Calculated properties

HSE06 gives ScIrPdSn in F-43m a computed energy gap of 0.00 eV.
r²SCAN+U+rVV10 predicts that CuSeO4·5H2O in P-1 has an E above hull of 0.0 meV per atom and a density ρ of 2.69 g/cm³. Measurements on CuSeO4·5H2O (P-1) find a density of 2.56 g/cm³ (triclinic, 298 K).
r2SCAN gives ScZrZn17 in R3m a computed energy gap of 0.00 eV.
r2SCAN predicts that Mg3CdS4 in P-43m has an average Bader charge of Mg of 1.68 e, an average Bader charge of Cd of 0.93 e and an average Bader charge of S of -1.49 e.